First-principles data

PET-OMat-S (machine-learned potential) gives CaHfN2 [Pmmn] a compression modulus of 115 GPa.
PET-MAD-S 1.6 (machine-learned potential) gives W4Ru5Ag [C2/m] a compression modulus of 272 GPa.
LDA predicts that rock salt mercury(II) sulfide has a compression modulus of 92 GPa. In experiments on HgS (phase not stated), the bulk modulus is 68.6 GPa.
MACE-MPA-0 (machine-learned potential) predicts that ScCrO4 [Cmcm] has a compression modulus of 85 GPa.
PET-OMAD-S (machine-learned potential) gives V3WTi2C6 [P-3m1] a compression modulus of 270 GPa.
N12 predicts that KTlBr2 [R-3m] has a compression modulus of 15 GPa.
PET-OMAD-S (machine-learned potential) predicts that dialuminum tritelluride (Al2Te3) [I41md] has a compression modulus of 17 GPa.
PET-OMat-S (machine-learned potential) predicts that FeNiSe4 [P21/c] has a compression modulus of 105 GPa.